DFT results

At the RPBE level, Cu_4 cluster on the bare TiN(111) surface with Ti as the outermost layer (before reaction with the surface) (remark: the same calculation in r2SCAN+rVV10 missed its lab check; the program warned about an electronic state; the slab's magnetism may be an artefact) shows an energy of the heaped or upright form less the flat-lying form of 1.09 eV.